Computed values

crystal	symmetry	case	functional	result
Ir	Fm-3m, No. 225	Bi diffusion by exchange with a vacancy, on the Ir sublattice, in a pair with one Ir vacancy	DFT-r2SCAN	Bader charge of Bi (in the lowest state) 0.91 e; magnetic moment of Bi (in the lowest state) 0 μB; relaxation volume (in the lowest state) 3.0 Å³; shortest Bi-Ir distance (in the lowest state) 2.70 Å
diamond-cubic Ge	-	Bi_Ge–S_Ge complex, at the measured lattice, charge +1, atom: Bi with 3 Ge at 2.69 Å and 1 S at 3.22 Å, part of the defect	DFT-r2SCAN	Bader charge of Bi (ground state) 0.16 e